First-principles data

- amorphous InGaZnO4 of low density (5.24 g/cm³), Zn atom (bonded to 4 O at 1.90 to 2.06 Å), defect-free, quenched sample 5: HSE06 on r2SCAN geometries (remark: such values missed their lab check; a learned potential made the glass) ⁶⁷Zn C_Q -24.3 MHz